With rev-vdW-DF2, we obtain for monatomic hydrogen adsorbed on the (110) facet of NiAl terminated by both Al and Ni after uptake of 8.5 chlorine adatoms per square nanometer (lateral cell area: 0.94 nm²) a d_min(H–Ni), adsorbate H to surface Ni of 1.62 Å and a d_min(H–Al), adsorbate H to surface Al of 1.90 Å.
With rev-vdW-DF2, we obtain for atomic H adsorbed on Ni-terminated δ-Ni2Si(100) (axes b < a < c) precovered with 1.9 (EtCp) per nm² (1.57 nm² cell) a d_min(H–Ni), adsorbate H to surface Ni of 1.62 Å and a d_min(H–Si), adsorbate H to surface Si of 1.70 Å.
Calculations on SiH(NMe2)3 adsorbed on bare Ni(111) (coverage 1.20 per nm², intact) with rev-vdW-DF2 (remark: at best metastable, as a reacted form is lower in r2SCAN+rVV10) yield a d_min(H_ads-Ni_surf) of 1.63 Å.